Calculated properties

C substituting for Si at the coincidence interface of Si-terminated CoSi2(111) with N-terminated wurtzite AlN(000-1), one solute atom per 1.10 nm², matched at 9:13 surface cells, rotated by 13.9°, AlN strained by 0.7% and 0.7% / r²SCAN (remark: not checked against measurements; an idealized interface, with no sites tried inside the AlN; may depend strongly on the coverage; the conductor would break within itself first) / free-surface segregation energy from a substitutional site in bulk CoSi2 (negative if bound), solute on the CoSi2 fracture surface -1.00 eV